wurtzite-type GaN with boron substituted on 4.17% of the cation sites, (0001)-oriented film at +2% epitaxial strain, biaxial, one Ga46B2N48 special quasirandom structure, uniform switching through the hexagonal layered (h-BN-type) phase
functional: r2SCAN+rVV10
volume per cation site (at the transition state): 22.13 Å³
c/a ratio (at the transition state): 1.540
calculated band gap (at the transition state): 2.26 eV